Calculated properties

GaB3As4 in Imm2, #44, at a pressure of 3 GPa; GFN1-xTB (tight binding) (remark: doubtful: it relaxed to a cell whose proportions differ from the given one's by over 8%); density of states within about 0.2 eV of the Fermi level 0.139 states/eV per atom
CrB4 in Immm, #71; PBEsol; density of states within about 0.2 eV of the Fermi level 0.101 states/eV per atom
PtNi3Si4 in Pm, #6, at a pressure of 5 GPa; revPBE; density of states within about 0.2 eV of the Fermi level 0.285 states/eV per atom
Re2S3Se in P3m1, #156; PBE+D3(BJ); density of states within about 0.2 eV of the Fermi level 0.776 states/eV per atom; shear modulus (Hill average) 30.10 GPa; Young's modulus (Hill average) 75.19 GPa; elastic constant C11 104.9 GPa; elastic constant C12 15.38 GPa; elastic constant C13 33.92 GPa
LaNbSe4 in P-4m2, #115; PBEsol; density of states within about 0.2 eV of the Fermi level 0.290 states/eV per atom
CoSnS3 in R3c, #161, without spin polarization; PBE; density of states within about 0.2 eV of the Fermi level 0.541 states/eV per atom; energy relative to the ferromagnetic start 43.74 meV per Co atom
ZrPtGe2 in Pmn21, #31, +3.6% equibiaxial strain in (010); PBEsol; density of states within about 0.2 eV of the Fermi level 0.412 states/eV per atom; energy relative to the unstrained cell 25.61 meV/atom; mean in-plane stress, positive in tension 6.468 GPa
SbAlNP in P3m1, #156; PBEsol; density of states within about 0.2 eV of the Fermi level 0.280 states/eV per atom
Nb2MoSi6 in C222, #21, -2.25% biaxial (001) strain at constant perpendicular cell length; r2SCAN; density of states within about 0.2 eV of the Fermi level 0.330 states/eV per atom; energy relative to the unstrained cell 21.94 meV/atom; mean in-plane stress, positive in tension -11.41 GPa
NiO, 2D sheet; PBEsol; density of states within about 0.2 eV of the Fermi level 0.703 states/eV per atom; spin polarisation near the Fermi level -37.24 %; largest spin moment on one atom 0.846 μB
BaTiTe3 in P63/mmc, -1% biaxial strain in the (0001) plane; PBEsol; density of states within about 0.2 eV of the Fermi level 0.454 states/eV per atom
ScNi2 in Fd-3m; PBEsol; density of states within about 0.2 eV of the Fermi level 0.769 states/eV per atom